Simulation summary

hexagonal Ti(0001)/SiO$_2$(101) [I$\bar{4}$2d] interface / r2SCAN+rVV10 / shortest interfacial contact distance 2.08 angstrom